At the DFT-PBEsol level, a (110)-oriented film of CsSnS$_{3}$ (about 7 Å thick, with Se for the outermost S) shows a mean distance to the closest neighbouring atom of 2.551 Å, a vertical height h between the lowest and highest atoms of 6.486 Å and a distance from a substituted site to the nearest host atom in the film of 2.543 Å.
According to DFT-PBEsol, the (0001) surface of NbCo2Ni in R-3m (6.2 Å film) has a mean distance to the closest neighbouring atom of 2.512 Å, a slab thickness between the outermost nuclei of 4.190 Å and a shortest interatomic distance d$_{min}$ of 2.503 Å.
At the DFT-PBEsol level, the UCu$_{2}$Ge$_{2}$ (100) surface in I4/mmm (4.0 Å film) shows a mean distance to the closest neighbouring atom of 2.493 Å, a slab thickness between the outermost nuclei of 2.467 Å and a shortest interatomic distance d$_{min}$ of 2.376 Å.
At the DFT-r2SCAN level, the Hf$_{2}$CoGe$_{2}$ (100) surface in P4/mbm (6.2 Å film) shows a mean distance to the closest neighbouring atom of 2.490 Å, a slab thickness between the outermost nuclei of 5.515 Å and a shortest interatomic distance d$_{min}$ of 2.337 Å.
According to DFT-PBEsol, the FePd$_{2}$Au (110) surface in P4/mmm (3.9 Å film) has a mean distance to the closest neighbouring atom of 2.568 Å, a slab thickness between the outermost nuclei of 2.029 Å and a shortest interatomic distance d$_{min}$ of 2.484 Å.
According to r²SCAN+D3(BJ), a two-dimensional (2D) nanosheet of HfZrS$_{2}$Se$_{2}$ in Pm (2 layers) has a mean distance to the closest neighbouring atom of 2.589 Å, a vertical height h between the lowest and highest atoms of 9.071 Å and an average interlayer distance d of 6.048 Å.
At the DFT-r2SCAN level, the WMo$_{2}$Ge$_{6}$ (010) surface in Immm (4.1 Å film) shows a mean distance to the closest neighbouring atom of 2.613 Å, a slab thickness between the outermost nuclei of 2.586 Å and a shortest interatomic distance d$_{min}$ of 2.570 Å.
At the DFT-PBEsol level, a (10-11)-oriented film of Rb$_{2}$HfCl$_{6}$ (rubidium hafnium chloride) (about 12 Å thick ({111} on the underlying cubic axes), with Tl for the outermost Rb) shows a mean distance to the closest neighbouring atom of 2.632 Å, a vertical height h between the lowest and highest atoms of 8.646 Å and a distance from a substituted site to the nearest host atom in the film of 3.132 Å.
According to DFT-r2SCAN, the (11-20) surface of Rh3Co4 in R-3m (6.5 Å film) has a mean distance to the closest neighbouring atom of 2.439 Å, a slab thickness between the outermost nuclei of 5.155 Å and a shortest interatomic distance d$_{min}$ of 2.318 Å.
According to DFT-r2SCAN, the Zr$_{3}$Fe$_{2}$Cu (110) surface in P4/mmm (8.8 Å film) has a mean distance to the closest neighbouring atom of 2.605 Å, a slab thickness between the outermost nuclei of 6.847 Å and a shortest interatomic distance d$_{min}$ of 2.475 Å.
According to DFT-PBEsol, the Ti$_{2}$Co$_{7}$ (001) surface in Fmmm (5.8 Å film) (remark: doubtful) has a mean distance to the closest neighbouring atom of 2.388 Å, a slab thickness between the outermost nuclei of 4.027 Å and a shortest interatomic distance d$_{min}$ of 2.192 Å.
At the DFT-r2SCAN level, the Mg$_{2}$Cu$_{3}$P (10-10) surface in P6$_{3}$/mmc (4.3 Å film) shows a mean distance to the closest neighbouring atom of 2.513 Å, a slab thickness between the outermost nuclei of 2.942 Å and a shortest interatomic distance d$_{min}$ of 2.379 Å.
According to DFT-HSE06, the tetragonal cesium pertechnetate (100) surface (9.0 Å film) has a mean distance to the closest neighbouring atom of 1.909 Å, a slab thickness between the outermost nuclei of 8.862 Å and a shortest interatomic distance d$_{min}$ of 1.665 Å.
At the DFT-r2SCAN level, the (100) surface of Y2CuSe in Cmcm (7.7 Å film) shows a mean distance to the closest neighbouring atom of 2.773 Å, a slab thickness between the outermost nuclei of 6.626 Å and a shortest interatomic distance d$_{min}$ of 2.632 Å.
According to DFT-r2SCAN, the SrAu$_{6}$Ge (11-20) surface in R-3m (10.3 Å film) has a mean distance to the closest neighbouring atom of 2.632 Å, a slab thickness between the outermost nuclei of 9.363 Å and a shortest interatomic distance d$_{min}$ of 2.478 Å.
According to DFT-HSE06, the (10-11) surface of KSnF3 in R-3 (16.0 Å film) has a mean distance to the closest neighbouring atom of 2.184 Å, a slab thickness between the outermost nuclei of 15.70 Å and a shortest interatomic distance d$_{min}$ of 2.033 Å.
According to DFT-r2SCAN, the (100) surface of Ni2CuAl in I4/mmm (7.4 Å film) has a mean distance to the closest neighbouring atom of 2.433 Å, a slab thickness between the outermost nuclei of 5.645 Å and a shortest interatomic distance d$_{min}$ of 2.402 Å.
At the DFT-PBEsol level, a (100)-oriented film of Ta$_{2}$WB$_{2}$ (about 12 Å thick (on the ordered crystal's own axes), with Mo for the outermost Ta) shows a mean distance to the closest neighbouring atom of 2.169 Å, a vertical height h between the lowest and highest atoms of 10.73 Å and a distance from a substituted site to the nearest host atom in the film of 2.278 Å.
At the rev-vdW-DF2 level, a two-dimensional (2D) nanosheet of InSnCrF$_{6}$ in P3 (2 layers) shows a mean distance to the closest neighbouring atom of 2.000 Å, a vertical height h between the lowest and highest atoms of 9.183 Å and an average interlayer distance d of 5.535 Å.
At the DFT-r2SCAN level, the scheelite calcium tungstate (101) surface (14.2 Å film) shows a mean distance to the closest neighbouring atom of 1.892 Å, a slab thickness between the outermost nuclei of 13.38 Å and a shortest interatomic distance d$_{min}$ of 1.774 Å.
At the DFT-r2SCAN level, the LaAg$_{2}$Zn$_{2}$ (100) surface in I4/mmm (6.4 Å film) shows a mean distance to the closest neighbouring atom of 2.666 Å, a slab thickness between the outermost nuclei of 4.257 Å and a shortest interatomic distance d$_{min}$ of 2.416 Å.
At the DFT-PBEsol level, the Ti$_{2}$Cu$_{3}$Si (10-10) surface in P6$_{3}$/mmc (8.4 Å film) shows a mean distance to the closest neighbouring atom of 2.482 Å, a slab thickness between the outermost nuclei of 7.040 Å and a shortest interatomic distance d$_{min}$ of 2.334 Å.
At the DFT-r2SCAN level, the (100) surface of RuB2 in Pmmn (5.7 Å film) shows a mean distance to the closest neighbouring atom of 1.852 Å, a slab thickness between the outermost nuclei of 4.126 Å and a shortest interatomic distance d$_{min}$ of 1.701 Å.
According to DFT-r2SCAN, the Mg$_{2}$Pd$_{2}$In$_{3}$ (100) surface in C2/m (9.1 Å film) has a mean distance to the closest neighbouring atom of 2.671 Å, a slab thickness between the outermost nuclei of 7.595 Å and a shortest interatomic distance d$_{min}$ of 2.630 Å.
At the DFT-r2SCAN level, the SrRuSi$_{2}$ (100) surface in P2$_{1}$/m (9.0 Å film) shows a mean distance to the closest neighbouring atom of 2.548 Å, a slab thickness between the outermost nuclei of 8.014 Å and a shortest interatomic distance d$_{min}$ of 2.264 Å.
According to DFT-r2SCAN, the chalcopyrite CdSnSb$_{2}$ (110) surface (4.6 Å film) has a mean distance to the closest neighbouring atom of 2.756 Å, a slab thickness between the outermost nuclei of 3.349 Å and a shortest interatomic distance d$_{min}$ of 2.741 Å.
According to DFT-PBEsol, the (001) surface of MnNi2 in I41/amd (5.4 Å film) has a mean distance to the closest neighbouring atom of 2.446 Å, a slab thickness between the outermost nuclei of 3.571 Å and a shortest interatomic distance d$_{min}$ of 2.429 Å.
At the DFT-r2SCAN level, the Hf$_{2}$TiNi$_{2}$ (001) surface in Immm (4.2 Å film) shows a mean distance to the closest neighbouring atom of 2.428 Å, a slab thickness between the outermost nuclei of 2.991 Å and a shortest interatomic distance d$_{min}$ of 2.350 Å.
At the DFT-r2SCAN level, the Ti$_{6}$Ni$_{2}$N (100) surface in C2/m (15.1 Å film) shows a mean distance to the closest neighbouring atom of 2.225 Å, a slab thickness between the outermost nuclei of 15.35 Å and a shortest interatomic distance d$_{min}$ of 2.041 Å.
At the DFT-PBEsol level, the Ag$_{4}$SbSe$_{4}$ (110) surface in C2/m (11.0 Å film) shows a mean distance to the closest neighbouring atom of 2.547 Å, a slab thickness between the outermost nuclei of 10.89 Å and a shortest interatomic distance d$_{min}$ of 2.495 Å.
According to DFT-r2SCAN, the Nb$_{4}$Ru$_{5}$Zn (110) surface in P4/mmm (8.9 Å film) has a mean distance to the closest neighbouring atom of 2.580 Å, a slab thickness between the outermost nuclei of 7.133 Å and a shortest interatomic distance d$_{min}$ of 2.459 Å.
At the DFT-r2SCAN level, the CaLaNiCu (110) surface in Amm2 (7.1 Å film) shows a mean distance to the closest neighbouring atom of 2.656 Å, a slab thickness between the outermost nuclei of 5.861 Å and a shortest interatomic distance d$_{min}$ of 2.419 Å.